Computed values

Q: What does r²SCAN+D3(BJ) give for NaAlI4 (I-4) (in the unit cell of CuAlI4)?
A: The theoretical band gap is 3.98 eV.

Q: What does PET-MAD-S 1.6 (machine-learned potential) give for FeSi (Pm-3m) (-1% isotropic strain within the (111) plane)?
A: The lowest optical phonon at the zone centre (negative if imaginary) is 338.2 cm⁻¹.

Task: estimate the HSE06 result for LaIn2Ge2 (P-3m1) (remark: without LO-TO splitting).
Answer: highest zone-center phonon frequency 181 cm⁻¹

Q: What does r²SCAN+rVV10 give for Cd3Zn4Te7 (R3m)?
A: The formation energy is -0.50 eV per atom.

Task: estimate the GGA-PBEsol result for Ca2MgAsSb (Cmc2_1) (P = 6 GPa).
Answer: lowest optical phonon at the zone centre (negative if imaginary) 61.23 cm⁻¹

Task: estimate the HSE06+D3(BJ) result for Hf2ZrSe3Te3 (P31m) (remark: doubtful).
Answer: theoretical band gap 0.26 eV

Task: estimate the r²SCAN+SOC result for CrB-type YGe.
Answer: volume 22.7 Å³ per atom

Task: estimate the MACE-MPA-0 (machine-learned potential) result for AgCu4Sn (F-43m).
Answer: lowest optical phonon at the zone centre (negative if imaginary) 60.97 cm⁻¹

Q: What does GGA-PBEsol give for Sr2Ge3Al5 (P-4m2)?
A: The theoretical band gap is 0.00 eV.

Q: What does PBEsol0 give for NaAgLiSb (P6_3mc) (-0.5% isotropic strain within the (0001) plane)?
A: The volume is 21.1 Å³ per atom.

Task: estimate the LDA result for CdHg2SeTe2 (I-4m2).
Answer: bulk modulus 49 GPa

Q: What does PET-OMat-S (machine-learned potential) give for Ca2LaNi (P4mm)?
A: The volume is 31.0 Å³ per atom.

Task: estimate the HISS result for ZrNb2W3 (P4/mmm).
Answer: elastic constant C33 348.4 GPa, elastic constant C44 35.49 GPa, Poisson's ratio (Hill average) 0.407, longitudinal speed of sound in a polycrystal 4.621 km/s, transverse speed of sound in a polycrystal 1.833 km/s and elastic Debye temperature 238.8 K

Q: What does LDA+U give for ZnBi2TiO6 (R3)?
A: The volume is 12.0 Å³ per atom.

Task: estimate the HSE06 result for ScInCdAl (Pmmm) (remark: doubtful).
Answer: mean Fermi velocity 9.167 10⁵ m/s

Task: estimate the HSE06 result for SrAgGe3 (I4mm) (remark: doubtful: differences from other cells or methods may come from unequal k-meshes, smearings or other settings; without LO-TO splitting).
Answer: highest zone-center phonon frequency 218 cm⁻¹

Q: What does r²SCAN give for Na2GeN2 (I4/mmm) (-0.75% biaxial strain in the (100) plane)?
A: The lowest optical phonon at the zone centre (negative if imaginary) is 97.68 cm⁻¹.

Task: estimate the SCAN result for RuSi2 (Fm-3m).
Answer: volume 14.8 Å³ per atom

Task: estimate the r²SCAN result for V3MoSi2 (Fmm2) (on the lattice of Ta3MoSi2).
Answer: mean distance to the nearest neighbour 2.578 Å and mean distance from the V site to its 15 nearest neighbours 2.990 Å

Q: What does GGA-PBEsol give for Cu2SiS2Te (Imm2) (at 8 GPa)?
A: The volume is 18.1 Å³ per atom.

Task: estimate the PET-OMat-S (machine-learned potential) result for WTi5 (C2/m).
Answer: shear modulus (Hill average) 35.58 GPa, Young's modulus (Hill average) 96.86 GPa, Poisson's ratio (Hill average) 0.361, longitudinal speed of sound in a polycrystal 4.861 km/s, transverse speed of sound in a polycrystal 2.267 km/s and elastic Debye temperature 296.1 K

Q: What does GGA-PBEsol give for Ti3GeTe8 (P2) (remark: doubtful: the cell and its end members may not have kept one structure)?
A: The energy of mixing from GeTe2 and TiTe2 in the Pbcn structure is 21.63 meV/atom.

Task: estimate the PET-OMat-S (machine-learned potential) result for Hg4STe3 (R3m).
Answer: elastic constant C44 12.42 GPa, Poisson's ratio (Hill average) 0.330, longitudinal speed of sound in a polycrystal 2.700 km/s, transverse speed of sound in a polycrystal 1.361 km/s and elastic Debye temperature 139.7 K

Task: estimate the optB88-vdW result for LaSbAs (P-6m2).
Answer: density of states within about 0.2 eV of the Fermi level 0.686 states/eV per atom